Computed values

Calculations on Ni<sub>2</sub>Al<sub>3</sub> [P-3m1] (D5_13, tensile loading in the [10-10] direction under uniaxial stress) with r2SCAN meta-GGA (remark: not checked against measurements) yield an engineering tensile strain at peak stress of 17.5 %.

With DFT (PBEsol), we obtain for silica [P4<sub>2</sub>/mnm] (rutile-type, [110] uniaxial tension, all other stress components relaxed) (remark: not checked against measurements; in r2SCAN an instability sets in before the peak) an engineering tensile strain at peak stress of 15 %.